Computed values

r2SCAN+rVV10 run on C₆H₉NO₆ (Cc) finished: electron DOS mass mde = 4.6 m0, 300 K effective density of conduction-band states NC = 2.5e+20 per cm³, energy separation to the next conduction band = 0.32 eV, mh = 25 m0, effective hole mass for density of states calculations = 16 m0, valence band effective density of states Nv at 300 K = 1.6e+21 per cm³
r2SCAN+U+rVV10 run on KCoMnCl₅ (C2/c) finished: electron DOS mass mde = 14 m0, 300 K effective density of conduction-band states NC = 1.3e+21 per cm³, energy separation to the next conduction band of the same spin = 0.00 eV, mh = 5.4 m0, effective hole mass for density of states calculations = 5.6 m0, valence band effective density of states Nv at 300 K = 3.4e+20 per cm³
r2SCAN+rVV10 run on SrCaAsCl (R3m) finished: electron DOS mass mde = 1.1 m0, 300 K effective density of conduction-band states NC = 3e+19 per cm³, energy separation to the next conduction band = 1.63 eV, mh = 2.1 m0, effective hole mass for density of states calculations = 3.1 m0, valence band effective density of states Nv at 300 K = 1.4e+20 per cm³
r2SCAN+rVV10 run on Cs₃Pb₂Cl₄F₃ (Imm2) finished: electron DOS mass mde = 4.7 m0, 300 K effective density of conduction-band states NC = 2.5e+20 per cm³, energy separation to the next conduction band = 0.00 eV, mh = 0.68 m0, effective hole mass for density of states calculations = 1.3 m0, valence band effective density of states Nv at 300 K = 3.8e+19 per cm³